Calculated properties

[r2SCAN+rVV10] Fe1 Ni4 Zn3 [P4/mmm], Ag-on-Ni substitution (AgNi) (next to 4 Fe, 4 Ni and 4 Zn), 25% Ag substitution: average DOS within approximately ±0.4 eV of the Fermi level = 0.469 states/eV per atom, spin polarization near E_F = -33.55 %, total magnetic moment per cell = 3.441 μ_B, largest atomic spin magnetic moment = 3.123 μ_B
[r2SCAN+SOC] MgAg5Ga6 [C2/m]: average DOS within approximately ±0.4 eV of the Fermi level = 0.318 states/eV per atom
[r2SCAN+SOC] As2 P3 Sb1 Sc6 [P1̄], Hf-on-Sc substitution (HfSc) (next to 2 As, 3 P and 1 Sb), 1 in every 18 substituted: average DOS within approximately ±0.4 eV of the Fermi level = 0.153 states/eV per atom
[PBEsol] SrYIr4 [F-43m], Ba substituting for Sr, 1 in 4: average DOS within approximately ±0.4 eV of the Fermi level = 0.778 states/eV per atom
[PBEsol] B1 TiC, Mg-on-Ti substitution (MgTi), 1 in every 27 substituted: average DOS within approximately ±0.4 eV of the Fermi level = 0.197 states/eV per atom
[HSE06] α-Ti [P63/mmc], Mg substituting for Ti, 1 in 36: average DOS within approximately ±0.4 eV of the Fermi level = 0.667 states/eV per atom
[PBEsol] In1 Pd7 Sb2 [I4/mmm], neutral vacancy on the Sb sublattice (VSb), supercell size: 30 atoms: average DOS within approximately ±0.4 eV of the Fermi level = 0.419 states/eV per atom
[revTPSS] Ni4 Rh1 Ta1 [F4̄3m], neutral Rh antisite on the Ni site (RhNi), supercell size: 24 atoms: average DOS within approximately ±0.4 eV of the Fermi level = 1.081 states/eV per atom